DFT results

Within r2SCAN on HSE06 geometries, a Tc substitutional on Ga in InGaZnO4 (indium gallium zinc oxide) [P2/m] (Ga and Zn ordered in rows, charge +3, spin 1/2, about Cs symmetry, nucleus: In with 6 O at 2.11 to 2.37 Å, 3.7 Å from the atom with the most spin, mean of 2 alike) is found to have a N↑ − N↓ in the atom's Voronoi cell of 0.001 electrons. A defect pair of a F substitutional on C and a C-site vacancy in 4H-carborundum [P6_3mc] (4H polytype, charge 0, spin 1/2, on the quasi-cubic site of C and the quasi-cubic site of C, about C1 symmetry, nucleus: Si with 4 C at 1.87 to 1.89 Å, 2.9 Å from the atom with the most spin) was studied in DD-PBE0 on HSE06 geometries, where its N↑ − N↓ in the atom's Voronoi cell equals 0.025 electrons. A substitutional Mn impurity in Si (elemental silicon) (charge +1, spin 1, about Td symmetry, nucleus: Si with 4 Si at 2.36 Å, 5.95 Å from the atom with the most spin, mean of 12 alike) was studied in HSE06 (remark: may be spin-contaminated), where its N↑ − N↓ in the atom's Voronoi cell equals -0.025 electrons, its Ns↑ − Ns↓ in the atom's PAW sphere equals -0.001 electrons, its l = 1 component of the spin population in the atom's PAW sphere equals -0.011 electrons and its Nd↑ − Nd↓ in the atom's PAW sphere equals -0.001 electrons. A vacancy of Si in HfSiO4 [I41/amd] (charge -1, spin 1/2, about C1 symmetry, nucleus: O with 1 Si at 1.63 Å and 2 Hf at 2.14 to 2.22 Å, 2.65 Å from the atom with the most spin) was studied in r2SCAN on HSE06 geometries, where its N↑ − N↓ in the atom's Voronoi cell equals 0.020 electrons. Within HSE06, a Mo substitutional on Hf in monoclinic hafnium(IV) oxide [P2_1/c] (charge 0, spin 1, about C1 symmetry, nucleus: Hf with 7 O at 2.05 to 2.25 Å, 3.42 Å from the atom with the most spin) is found to have a N↑ − N↓ in the atom's Voronoi cell of 0.003 electrons and a Nd↑ − Nd↓ in the atom's PAW sphere of 0.002 electrons. A defect pair of a C substitutional on Si and a Si-site vacancy in zinc-blende SiGe (an ordered alloy, charge -1, spin 1/2, about Cs symmetry, nucleus: Si with 4 Ge at 2.39 to 2.45 Å, 2.42 Å from the atom with the most spin, mean of 2 alike) was studied in HSE06 (remark: the ground state is unsure; may be spin-contaminated), where its N↑ − N↓ in the atom's Voronoi cell equals 0.047 electrons, its Ns↑ − Ns↓ in the atom's PAW sphere equals 0.003 electrons, its l = 1 component of the spin population in the atom's PAW sphere equals 0.013 electrons and its Nd↑ − Nd↓ in the atom's PAW sphere equals 0.002 electrons. Ta in an interstitial position in β-trisilicon tetranitride [P6_3/m] (charge +3, spin 1, about S6 symmetry, nucleus: Ta with 6 N at 2.34 Å, part of the defect and with the most spin) was studied in PBEsol on HSE06 geometries, where its N↑ − N↓ in the atom's Voronoi cell equals 1.477 electrons. An O-site vacancy in hexagonal lanthanum sesquioxide (charge -1, spin 1/2, on the O site with 6 La at a mean 2.73 Å, about C3v symmetry, nucleus: La with 6 O at 2.34 to 2.73 Å, 6.13 Å from the atom with the most spin, mean of 3 alike) was studied in DD-PBE0 on HSE06 geometries (remark: this charge is never the stable one; the defect's images may have set the spin's place), where its N↑ − N↓ in the atom's Voronoi cell equals -0.004 electrons.